formula  space group  theory  average volume per atom [Å³/atom]
PbSnPBi  R3m  AM05  33.7
RuCoNi3Al5  Amm2  PET-OMat-S (machine-learned potential)  12.3